DFT results

Crystal & Functional & Remark & Result \\
\hline
isolated ruthenium atom on a free-standing hexagonal BN monolayer with a single nitrogen vacancy & r2SCAN+rVV10 & not checked against measurements; leaving the opening costs more & E_b(top→bottom) through the sheet, referenced to the landing site 3.98 eV; E_b(bottom→top) through the sheet, referenced to the landing site 3.98 eV \\
single Pd atom on freestanding monolayer 1H-WSe2 with one W and its six coordinating Se atoms removed & rev-vdW-DF2 on r2SCAN+rVV10 geometries & not checked against measurements; the empty opening is metastable; leaving the opening costs more; this method shows no barrier at that structure & permeation barrier across the sheet, referenced to the landing site -0.01 eV \\
single Fe atom on free-standing ML 1H-MoS2 with one empty S column & HSE06+rVV10 on r2SCAN+rVV10 geometries & not checked against measurements & permeation barrier across the sheet, referenced to the landing site 3.34 eV \\
single Sn atom on freestanding 1T-ZrS2 monolayer with one S vacancy in the top S layer & RPBE on r2SCAN+rVV10 geometries & not checked against measurements; assumes that the spin changes freely & E_b(top→bottom) through the sheet, referenced to the landing site 3.24 eV; E_b(bottom→top) through the sheet, referenced to the landing site 2.61 eV \\
one Sc atom adsorbed on freestanding graphene with an SW defect & RPBE on r2SCAN+rVV10 geometries & not checked against measurements & permeation barrier across the sheet, referenced to the landing site 4.48 eV \\
Fe adatom on a free-standing 1T-SnS2 monolayer with a nearest-neighbour S divacancy across the layer, one vacancy in the top and one in the bottom face & rev-vdW-DF2 on r2SCAN+rVV10 geometries & not checked against measurements; assumes that the spin changes freely & permeation barrier across the sheet, referenced to the landing site 1.71 eV \\
lone cobalt adatom on suspended monolayer 1H-MoSe2 with one oxygen dopant replacing an Se atom of the upper face & RPBE on r2SCAN+rVV10 geometries & not checked against measurements; assumes that the spin changes freely & E_b(top→bottom) through the sheet, referenced to the landing site 1.45 eV; E_b(bottom→top) through the sheet, referenced to the landing site 1.74 eV \\
single Ta atom on free-standing ML 1H-WS2 with one empty S column & HSE06+rVV10 on r2SCAN+rVV10 geometries & not checked against measurements & permeation barrier across the sheet, referenced to the landing site 4.02 eV \\